Simulation summary

With ωB97M-V//ωB97X-D3(BJ), we obtain for loss of Cl⁺ from gas-phase RuClBr⁺ leaving neutral RuBr (remark: not checked against measurements) a reaction energy for dissociation at 0 K of 7.12 eV.
With LDA on r2SCAN+rVV10 geometries, we obtain for a free-standing (-111) film of 6 cation layers cut from monoclinic (P21/c) ZrO2 (bare, doped with 1 Al for Zr and 1 interstitial H per 44 Å² cell, dopants in the outermost cation layer) (remark: not checked against measurements) a reaction energy for Al doping that consumes corundum and H2O and yields monoclinic ZrO2 of -0.159 eV per Al and a change in vacuum-level discontinuity on dopant incorporation (surface near the dopants minus remote surface) of -0.23 eV.
Calculations on an inhibitor layer of benzotriazole (bound by benzotriazole + OH* → C6H4N3* + H2O) on a-Al2O3 (7.2 OH/nm²) (simulation cell cross-section 1.11 nm²) with optB88-vdW//r2SCAN+rVV10 (remark: r2SCAN+rVV10 missed its lab check on layers' densities and losses; one patch of a glass that a learned potential made; the slab has a lower form) yield a ΔE_rxn per added molecule, 0 → 0.9 nm⁻² of -0.71 eV, a ΔE_rxn per added molecule, 0.9 → 1.8 nm⁻² of -0.54 eV, a ΔE_rxn per added molecule, 1.8 → 2.7 nm⁻² of -0.77 eV, a ΔE_rxn per added molecule, 2.7 → 3.6 nm⁻² of -0.38 eV and a ΔE_rxn per added molecule, 3.6 → 4.5 nm⁻² of 0.65 eV.
With PBEsol, we obtain for Ga-doped wurtzite AlN with Ga on 66.7% of cation sites (relaxed lattice parameters and positions (zero stress), one Ga32Al16N48 SQS, no configurational averaging) (remark: the same calculation in r2SCAN+rVV10 missed its lab check) an optical dielectric constant normal to the c-axis of 5.34 and a high-frequency dielectric constant parallel to the c axis of 5.53.